Calculated properties

Task: estimate the r²SCAN on r²SCAN+rVV10 geometries result for a Sb atom (in ClHOSb; bonded to O and Cl, and to O of the surface) of the adsorbed product of the step O-SbCl2* + H2O → O-SbCl(OH)* + HCl (earlier: SbCl3 binds at O-H and loses Cl as HCl) on α-cristobalite SiO2(101) with 4.9 single silanols per nm² (coverage 0.61 per nm²) (remark: the product may have lower forms; less sure, as electrons probably drifted into a level that the hole pulls down).
Answer: atoms-in-molecules (AIM) charge on Sb with the core vacancy present and its charge counted 2.23 e and screening electrons gained by the adsorbate with the core hole (Bader count, which overstates charge transfer) 0.24

Task: estimate the optB88-vdW//rev-vdW-DF2 result for CH3N(CH2)CH3* dissociation to CH3N(CH)CH3* + H* on the RuAl(110) surface exposing both Al and Ru (remark: not checked against measurements).
Answer: reaction energy E_rxn, non-interacting separate adsorbates -0.34 eV

Q: What does r²SCAN+rVV10 give for hafnium disulfide in P-3m1 (1T polytype, in tension along [2-1-10], other stresses relaxed)?
A: The minimum eigenvalue of the acoustic tensor at 10% tensile strain is 6.4 GPa and the minimum eigenvalue of the acoustic tensor at 12.5% tensile strain is 5.6 GPa.

Task: estimate the rev-vdW-DF2 result for a bilayer of boron phosphide on MoSSe (S-Mo-Se from the bottom) in AbA Ab stacking (sites lettered from the bottom, anions in capitals, strained to a common lattice) (remark: not checked against measurements).
Answer: electrostatic potential difference (vacuum above minus vacuum below) 866.1 mV

Q: What does r²SCAN with HSE06 band edges give for As replacing Zn (As(Zn)) in ordered Mg0.25Zn0.75Se in P-43m (an ordered alloy)?
A: The q_min (lowest stable charge state) is -1 e.

Task: estimate the binary-encounter-Bethe (BEB) theory on Hartree-Fock orbitals with an ωB97M-V threshold result for gaseous RhH3 (name: rhodium trihydride) (remark: not checked against measurements).
Answer: Maxwell-averaged electron ionisation rate coefficient ⟨σv⟩ at Te = 2 eV 3e-16 m³/s and Maxwell-averaged electron ionisation rate coefficient ⟨σv⟩ at Te = 3 eV 2.2e-15 m³/s

Task: estimate the r²SCAN + transition-state theory result for Cl-doped amorphous Ga-Zn-O (one Cl_O, Ga:Zn = 1:2) (mean over sites) (remark: a learned potential made the glass; not checked against measurements; a lower hop is often missed; one hop doesn't show how mobile it is).
Answer: lg of the lowest-barrier Cl migration-hop rate in s⁻¹, charge +1, at 100 °C -10.3, lg of the lowest-barrier Cl migration-hop rate in s⁻¹, charge +1, at 250 °C -3.5 and lg of the lowest-barrier Cl migration-hop rate in s⁻¹, charge +1, at 400 °C 0.3

Task: estimate the HSE06 ΔSCF on r²SCAN+rVV10 geometries result for an N atom (bonded to H and 2 Si, and to Si of the surface) of intact adsorbed SiMe3(NHSiMe3) on bare Si0.5Ge0.5(100) slab with surface dimers buckled in a p(2 × 2) pattern (coverage 0.82 per nm²) (remark: its lab check passed, but had no case like this; one random arrangement of the alloy).
Answer: BE(N 1s) relative to E_vac of the surface prior to adsorption (single-line experimental calibration) 404.49 eV

Q: What does rev-vdW-DF2 give for the reaction SiH4* → SiH3* + H* on Ni-terminated δ-Ni2Si(100) (axes b < a < c) precovered with 5.7 Cl per nm² (1.05 nm² cell)?
A: The Si–H distance in the transition state, breaking bond is 2.64 angstrom, the absolute value of the transition-state imaginary frequency, frozen slab is 315 cm^-1, the net adsorbate charge at the transition state from Bader analysis is 0.03 e and the ZPE correction to the forward barrier is -0.06 eV.

Q: What does harmonic transition-state theory on optB88-vdW//rev-vdW-DF2 give for the reaction cyclo[CH2CH2CHCHCH]* → CpH* + H* on Al-terminated D023-ZrAl3(110) (remark: the same calculation in rev-vdW-DF2 missed its lab check on barriers)?
A: The log10(kf/s⁻¹) at 200 °C is 1.7, the log10(kf/s⁻¹) at 300 °C is 3.7, the log10(kf/s⁻¹) at 400 °C is 5.1 and the common logarithm of the rate constant of the back reaction in s⁻¹ per site, at 300 °C and unit coverages is 5.1.

Task: estimate the r²SCAN+rVV10 result for the reaction Ge-O + NH3 → Ge-NH2 + H-O of one molecule with one Ge-O bond in amorphous-phase GeO2 (at one 1.76 Å bond picked as typical, with the attacked Ge bonded to O at 1.74, O at 1.75, O at 1.76 and O at 1.77 Å, and the leaving O to 2 Ge at an angle of 126° to the bond) (remark: a learned potential made the glass; the highest of 2 saddles; the attacked bond doesn't fully break; a higher saddle may lie on the way).
Answer: calculated E_LUMO − E_HOMO at Γ for the TS cell 2.30 eV

Task: estimate the DFT (r2SCAN) result for the Mo_Ni substitutional defect at the coincidence interface between NiAl(110) and O-terminated SiO2(0001) (α-quartz) (substituting for Ni 1.7 Å from the interface plane, one solute atom per 1.74 nm², matched at 15:8 surface cells, rotated by 30°, SiO2 strained by 2.9% and 0.8%) (remark: not checked against measurements; an idealized interface, with no sites tried inside the SiO2; the partner has distorted).
Answer: energy of the segregated solute minus that of the solute on a substitutional site in bulk NiAl -0.45 eV

Task: estimate the r²SCAN+rVV10 result for an N atom (in C11H24N3Zr; bonded to 2 C and Zr; N-C 1.44 to 1.45 Å, N-Zr 2.11 Å) of reacted ZrCp(NMe2)3 (turned into C11H24N3Zr (with H from the slab, on O)) on (001)-oriented anatase TiO2 after surface hydroxylation (4.7 × 10¹⁴ terminal OH groups/cm²) (coverage 0.78 per nm²) (remark: the real surface's full reconstruction is left out; other products may be lower).
Answer: perpendicular height above the outermost heavy atom of the adsorbate-free substrate 4.2 angstrom

Q: What does r²SCAN+rVV10//rev-vdW-DF2 give for the reaction Hf(N(CH3)2)2(NH3)(Cp)* → Hf(HN(CH3)2)(N(CH3)2)(NH2)(Cp)* on Hf/N-terminated HfN(100) (remark: the same calculation in rev-vdW-DF2 missed its lab check; a much lower path may exist; further bonds break past the saddle)?
A: The activation energy from the adsorbed reactant is 1.36 eV.

Task: estimate the ωB97M-V/SMD//B3LYP-D4 with 12 explicit outer waters result for [VCl2(OH)2(H2O)2]− in water (octahedral, triplet).
Answer: total IAO charge of the explicit outer hydration shell -0.21 e

Task: estimate the DD-PBE0 on HSE06 geometries result for Al on Hf's site next to Ta on Hf's site in HfZrO4 in Pc (polar orthorhombic phase, Hf and Zr in alternate (001) planes, charge -1, spin 1/2, about C1 symmetry, nucleus: Ta with 7 O at 1.97 to 2.34 Å, part of the defect and with the most spin) (remark: transition-metal guests' couplings missed their lab check; the orbital term is left out, and may be large; the isotropic part lacks core polarization).
Answer: axial component b of the ¹⁸¹Ta hyperfine tensor (A∥ = A_iso + 2b) -75.4 MHz